formula, symmetry, method, V/N [A^3/atom]
ScNi4In, F-43m, r2SCAN meta-GGA, 13.3
Y2ScPtC, Cmcm, r2SCAN meta-GGA, 20.2